rev-vdW-DF2 run on MoO2Br2 on CO-precovered Mo(321) (7.2 CO/nm²), 1.11 nm² cell (remark: the layer rearranges into a higher form than its reference, and a lower one may exist; it may split as it lands) finished: shortest bond from adsorbate Mo to surface Mo = 2.60 Å, shortest bond from adsorbate Br to surface Mo = 2.65 Å, shortest bond from adsorbate O to surface Mo = 2.02 Å, longest Mo-Br bond length within the adsorbate = 2.60 Å, longest Mo-O bond length within the adsorbate = 2.04 Å